Simulation summary

Formula  Case  Method  Remark  E_seg at the most favorable segregation site, relative to a substitutional site in bulk W (negative if bound) [eV]
Si at the Σ3 (110) twist grain boundary in bcc W  one solute atom per 0.85 nm²  DFT (PBEsol)  the same calculation in r2SCAN missed its lab check  -0.27